Computed values

When Sn3Si (P-1) is calculated with r2SCAN, the average volume per atom is 31.1 Å^3/atom.
We ran r2SCAN on La2YRhO6 (P21/c) and found that its average volume per atom is 13.9 Å^3/atom.